First-principles data

[GGA-PBEsol] Sc3GaO6 (R3), at 10 GPa: hole eff. mass (directional harmonic avg.) = 1.153 m₀
[r²SCAN] Mg₂RuMnO₆ (P2₁/c): theoretical E_g sampled on the k-grid (possibly larger than the full-zone gap, set to 0 when less than 0.1 eV) = 0.00 eV
[TPSS] TiTaNb₂Co₈ (R3m) (remark: doubtful: it includes the strain energy of another functional's geometry): formation energy = -0.2 eV atom⁻¹
[EAM (force field)] FeCoPdNi (Pmmm), +3.6% shear deformation between [001] and [100]: energy relative to the unstrained structure = 4.173 meV atom⁻¹, shearing stress = 3.023 GPa